Calculated properties

| formula | symmetry | method | bulk modulus B$_{0}$ [GPa] |
|---|---|---|---|
| tetragonal Cd1 Hg1 P3 Sb1 | P4$_{1}$ | r2SCAN | 50 |
| tetragonal Li2 Mo1 N4 Si1 | I-4 | r2SCAN | 95 |
| Bi2MoO6 | Pca21 | r2SCAN+U | 46 |
| orthorhombic Cu2 Ge1 Te3 | Pnma | r2SCAN | 45 |
| cubic N4 Sc2 W1 | Fd-3m | r2SCAN | 214 |
| orthorhombic Ga1 Na1 Te2 | Pna2$_{1}$ | r2SCAN | 20 |
| rhombohedral Ca2 In1 Ir3 | R-3m | r2SCAN | 137 |
| trigonal Hg1 In1 Sb1 Te1 | P3m1 | r2SCAN | 41 |
| rhombohedral O7 V6 | R-3 | r2SCAN | 185 |
| SrO2 | P3121 | r2SCAN+rVV10 | 88 |
| trigonal As1 Ge1 O6 Y1 | P312 | r2SCAN | 182 |
| monoclinic Bi1 K1 O2 | C2/c | r2SCAN+rVV10 | 38 |